Computed values

[rigid-ion Morse (force field)] SrSnO3 [P4/mbm]: energy difference ΔE with respect to the Pm-3m phase = -3.36 meV/atom
[HSE06] cubic PbTiO3 [Pm-3m], started as Pmmm (remark: doubtful: it includes the strain energy of another functional's geometry): energy difference ΔE with respect to the Pm-3m phase = -0.03 meV/atom
[PBE] tetragonal AlO3Y [I4/mcm]: energy difference ΔE with respect to the Pm-3m phase = -82.78 meV/atom
[vdW-DF] tetragonal FePd3 [I4/mmm] (remark: doubtful: it includes the strain energy of another functional's geometry): energy difference ΔE with respect to the Pm-3m phase = -0.51 meV/atom